Q: What does r2SCAN give for MgV₃Fe₈ in R3m, #160 (remark: doubtful)?
A: The DOS within ~0.4 eV of E_F is 0.747 states/eV per atom, the spin polarisation near the Fermi level is -10.16 % and the maximum local spin moment is 2.521 Bohr magnetons.

Task: estimate the PBEsol result for ordered Zr₀.₅Ti₀.₅MnCo in C222₁, #20.
Answer: DOS within ~0.4 eV of E_F 1.239 states/eV per atom, spin polarisation near the Fermi level -11.29 %, maximum local spin moment 1.196 Bohr magnetons and ΔE relative to the P4̄m2 configuration -3.205 meV atom⁻¹

Q: What does EV93 give for Fe₂AgGa₃ in P4/mmm, #123 (collinear AFM, moments changing sign from one (100) plane to the next)?
A: The DOS within ~0.4 eV of E_F is 0.758 states/eV per atom and the maximum local spin moment is 0.870 Bohr magnetons.

Q: What does TASK give for Zr4Si4Te2SeS in Imm2?
A: The DOS within ~0.4 eV of E_F is 0.139 states/eV per atom.

Task: estimate the AM05 result for Hf₃Zr₂VN₆ in P3m1, #156 (biaxially strained by +2% in the (0001) plane, cell otherwise fixed).
Answer: DOS within ~0.4 eV of E_F 0.456 states/eV per atom

Q: What does r2SCAN+D3(BJ) give for Mg₃CdSnO₆ in R3m, #160?
A: The DOS within ~0.4 eV of E_F is 0.277 states/eV per atom.

Q: What does mBEEF give for C₂₄H₁₂Cl₄N₄O₂S₈ in P1̄, #2 (at 0.5 gigapascals)?
A: The DOS within ~0.4 eV of E_F is 0.079 states/eV per atom.

Q: What does HSE12 give for Sr3In2O4Te2 in R-3m (at 1.5 GPa)?
A: The DOS within ~0.4 eV of E_F is 0.213 states/eV per atom.